DFT results

crystal  symmetry  system  theory  remark  isotropic ²⁹Si hyperfine coupling a [MHz]  axial ²⁹Si hyperfine coupling b (A∥ = a + 2b) [MHz]
diamond cubic Si  Fd-3m  interstitial Ta, charge +2, spin 3/2, about Td symmetry, nucleus: Si with 4 Si at 2.35 to 2.36 Å, 9.73 Å from the atom with the most spin, mean of 12 alike  PBEsol on HSE06 geometries  sensitive to the k-mesh; the isotropic part lacks core polarization  -1.26  -0.18